DFT results

Ag3Se2TaTe2 (space group F-43m) by r²SCAN+rVV10 => mass per unit volume 6.23 g cm⁻³, decomposition energy ΔEd (compound minus competing phases) 75 meV per atom, atomization energy per atom 3.85 eV per atom
As4GeSnZn2 (space group I-4) by DFT (r2SCAN) => enthalpy of formation -0.24 eV per atom
Bi3K4O12Sb (space group R3) by hybrid DFT (HSE06) => calculated Eg (with SOC) 3.00 eV, mass per unit volume 5.47 g cm⁻³, decomposition energy ΔEd (compound minus competing phases) 5 meV per atom
Au5Bi6ReSb6 (space group P-3) by DFT (r2SCAN) => shear modulus G 28 GPa, Young's modulus E 76 GPa
Be2GaN4P (space group Pmn21) by hybrid DFT (HSE06) => electron Fermi-surface complexity factor calculated with the HSE06 hybrid functional 1.1, minimum eigenvalue of the electron effective mass tensor at the HSE06 level 0.26 m_0, HSE06 electron effective mass along the heaviest direction 0.63 m_0, HSE06 minimum direct CB1–CB2 splitting near the CBM 0.64 eV, assured HSE06 conduction-band complexity factor 1.1, assured electron density-of-states effective mass (HSE06) 0.41 m_0
Ga2Ge3Hf12 (space group I422) by a learned potential, on a structure that the potential relaxed and DFT didn't => volume of the MLFF-optimized structure without DFT optimization 20.12 A^3/atom, E_f (MLIP energy and geometry, not DFT-relaxed) -0.491 eV per atom, MLIP energy above competing phases (MLIP-relaxed structure, no DFT relaxation) 63 meV per atom
C8Hf2O8YZr10 (space group R-3m) by DFT (r2SCAN) => mean atomic volume 13.9 A^3/atom
CsCuHgS4Si (space group I212121) by hybrid DFT (HSE06) => enthalpy of formation -0.76 eV per atom
Ca3Y2Ge5 (space group Cmcm) by DFT (r2SCAN) => K0 63 GPa
MgGeS2 (space group R-3m) by DD-RSH-CAM with spin-orbit coupling => calculated band gap 1.58 eV
Na5TlC12(BH4)2 (space group P21/m) by r²SCAN+rVV10 => mass per unit volume 2.57 g cm⁻³, decomposition energy ΔEd (compound minus competing phases) 30 meV per atom, atomization energy per atom 4.87 eV per atom, Fermi-level density of states 0.19 per eV per atom
Pd2RhSeTe2 (space group Pnma), (103) surface by DFT-PBEsol => work function 4.86 eV
Ga2MnO4 (space group R-3) by r²SCAN+U (remark: the magnetic order is undecided) => largest local moment 4.07 μB, saturation magnetization 0.60 T, min(E_non-FM) − EFM 0.0 meV per magnetic atom [experiment: Ga2MnO4 (spinel, Fd-3m): ordered moment 3.6 μB (for Mn, Mn2+ on tetrahedral A sites, neutron diffraction)]
Fe13Si3 (space group Pm-3m) by DFT (r2SCAN) => mean atomic volume 11.3 A^3/atom
BeS3Zn2 (space group Cmc21), phosphorus atom occupying a sulfur lattice site by r²SCAN+rVV10, against HSE06's band edges => acceptor level above the VBM 1.06 eV, depth of the defect's deepest level from the nearer band edge 1.06 eV, acceptor PL peak energy 2.86 eV, classical capture barrier 4.94 eV
Mo7(PO4)6 (space group P-1) by r²SCAN+U => K0 127 GPa